Calculated properties

- Hf₃Mn₂Ru (Cmmm): r2SCAN (remark: metallic, and in good metals electrons carry most of the heat) B/G ratio 1.76, longitudinal sound velocity 4.55 km s⁻¹, transverse sound velocity 2.58 km s⁻¹, Debye sound velocity vD 2.87 km s⁻¹, Debye temperature TD 336 K, theoretical minimum κL 0.83 W/(m K)